tetragonal scandium platinum arsenide (ScPt₅As) in P4/mmm was studied in HSE06, where its electronic DOS in a window of about ±0.2 eV centered on the Fermi energy equals 0.110 states/eV per atom, its GH equals 85.46 GPa, its Young's modulus E in the Hill approximation equals 226.2 GPa, its elastic modulus C11 equals 314.8 GPa, its elastic modulus C12 equals 173.8 GPa and its elastic modulus C13 equals 154.5 GPa.
Within r2SCAN, hexagonal vanadium gallium boride (V₂GaB) in P6₃/mmc is found to have an electronic DOS in a window of about ±0.2 eV centered on the Fermi energy of 0.343 states/eV per atom, a GH of 111.6 GPa, a Young's modulus E in the Hill approximation of 274.4 GPa, an elastic modulus C11 of 292.6 GPa, an elastic modulus C12 of 103.1 GPa and an elastic modulus C13 of 109.5 GPa.
Within revTPSS, tetragonal Co-Ni-Cu compound CoNi₃Cu₄ in P4mm is found to have an electronic DOS in a window of about ±0.2 eV centered on the Fermi energy of 0.717 states/eV per atom, an electron spin polarization in an energy window around EF of -51.72 % and a maximum site-projected spin moment of 1.744 μB.
tetragonal Ti₂Sr₂Sb₂OF₂ in I4/mmm (+1% biaxial strain in the (001) plane) was studied in optB88-vdW, where its electronic DOS in a window of about ±0.2 eV centered on the Fermi energy equals 0.440 states/eV per atom, its strain energy equals 1.906 meV atom⁻¹ and its mean in-plane stress σ∥ (positive = tensile) equals 1.488 GPa.
Within PBEsol, tetragonal Ru-Co-Al compound Ru₃CoAl₄ in I4/mmm (+0.5% biaxial strain in the (110) plane) is found to have an electronic DOS in a window of about ±0.2 eV centered on the Fermi energy of 0.667 states/eV per atom, a strain energy of 0.658 meV atom⁻¹ and a mean in-plane stress σ∥ (positive = tensile) of 1.793 GPa.
Within r2SCAN+rVV10, orthorhombic Cr₂Nb₂CN₂ in Imm2 is found to have an electronic DOS in a window of about ±0.2 eV centered on the Fermi energy of 0.324 states/eV per atom, an electron spin polarization in an energy window around EF of -19.00 % and a maximum site-projected spin moment of 2.442 μB.
Within r2SCAN, hexagonal strontium gold arsenide (SrAuAs) in P6̄m2 (at 1 GPa) is found to have an electronic DOS in a window of about ±0.2 eV centered on the Fermi energy of 0.053 states/eV per atom.
Within LDA, In2PSb in P-4m2 (at 3 GPa) is found to have an electronic DOS in a window of about ±0.2 eV centered on the Fermi energy of 0.377 states/eV per atom and a ⟨vF⟩ of 10.09 10⁵ m/s.